OH-terminated amorphous HfO2 (6.7 OH nm⁻²), GaCl3 adsorbed on a full inhibitor layer of (dimethylamino)trimethylsilane (bound by SiMe3(NMe2) + H* → SiC3H9* + C2H7N; 2.5 per nm²), slab cell with a surface area of 1.19 nm² by transition-state theory on ωB97M-V//r²SCAN+rVV10 (remark: not checked against measurements; one patch of a glass that a learned potential made; with estimated vibrations) -> molecular desorption activation energy from the local Arrhenius slope at 250 °C 2.03 eV, log10 k_des (k_des in s⁻¹) for desorption of the intact molecule at 150 °C -6.0, log10 k_des (k_des in s⁻¹) for desorption of the intact molecule at 250 °C -1.4, log10 k_des (k_des in s⁻¹) for desorption of the intact molecule at 350 °C 1.8